DFT results

PBEsol on r2SCAN geometries predicts that dissolved Ga in HfC in Fm-3m (rich limits set by the pure elements or spontaneous vacancies, ignoring other compounds) (remark: the same calculation in r2SCAN missed its lab check; this route is in doubt) has an equilibrium activation energy Q for diffusion via Hf vacancies in the Hf-rich limit, measured from its lowest-energy site of 13.46 eV and an equilibrium activation energy Q for diffusion via Hf vacancies in the C-rich limit, measured from its lowest-energy site of 9.81 eV.
optB86b-vdW on r2SCAN geometries predicts that dissolved Mg in HfB2 in P6/mmm (rich limits set by the pure elements or spontaneous vacancies, ignoring other compounds) (remark: the same calculation in r2SCAN missed its lab check; may not be converged with the cell's size; this route is in doubt) has an equilibrium activation energy Q for diffusion via Hf vacancies in the Hf-rich limit, measured from its lowest-energy site of 10.78 eV and an equilibrium activation energy Q for diffusion via Hf vacancies in the B-rich limit, measured from its lowest-energy site of 7.66 eV.